Calculated properties

- PtSe1.486S0.514 (P-3m1), random alloy: DFT-HSE06 calculated band gap 0.38 eV